Calculated properties

Crystal	Symmetry	Theory	Lithium uptake in atoms per formula unit
orthorhombic K₂VO(P₂O₇)	P2₁2₁2₁	the filling of voids (a learned potential's choice of filling)	1